r²SCAN run on La₂NdO₄ (space group No. 156) finished: volume per atom = 20.1 Å³ per atom
r²SCAN run on La5Ni3Ga2Si3BrF (space group R3m) (remark: the magnetic order is undecided) finished: magnetization M = 0.01 μB/atom
r²SCAN run on Cs₂SiSe₄ (space group No. 12) finished: hole self-trapping energy = 0.25 eV, energy of the self-trapped hole level above the valence band maximum = 0.78 eV
r2SCAN+rVV10 run on Cd₂Al₆Te₁₁ (space group No. 1) finished: volume per atom = 32.1 Å³ per atom
r2SCAN+rVV10 run on Hf₂CuSi₂PSe (space group No. 129) finished: compression modulus = 112 GPa
r2SCAN+D4 run on Ra₅Hg₄As₂ (space group No. 164) finished: modulus of rigidity = 6 GPa, elastic modulus (E) = 17 GPa
HSEsol run on Sr₄Ti₃GeO₁₂ (space group No. 83) finished: formation energy per atom = -3.16 eV per atom
r²SCAN run on Fe₄Co₃Pt (space group No. 229) finished: formation energy per atom = -0.17 eV per atom